DFT results

Formula & Theory & V/N [Å3/atom] \\
\hline
wurtzite-kesterite ZnCu₂GeS₄ & r²SCAN+rVV10 & 18.3 \\